{"compound": "extra Cl atom at an interstitial site near the amorphous HfO2/amorphous InGaZn4O7 interface", "system": "3.2 Å into the amorphous InGaZn4O7 from interface 2, bonded to 3 Hf + 1 In + 1 Zn at charge +3, bonded to 2 Zn at charge -1", "method": "r²SCAN", "remark": "one site in one model; shallow levels aren't counted", "stable charge state q at E_F = E_V (amorphous InGaZn4O7) [e]": 1, "charge state of lowest formation energy at the conduction band minimum of amorphous InGaZn4O7 [e]": -1}
{"compound": "extra O atom at an interstitial site near the amorphous Al2O3/amorphous InGaZn4O7 interface", "system": "0.3 Å inside a-Al2O3 from interface 2, Al coordination number 3 (q = 0) and 3 (q = -2)", "method": "TASK", "remark": "one site in one model; shallow levels aren't counted; the defect moves or rebonds away from this site", "stable charge state q at E_F = E_V (amorphous InGaZn4O7) [e]": 0.00, "charge state of lowest formation energy at the conduction band minimum of amorphous InGaZn4O7 [e]": -2}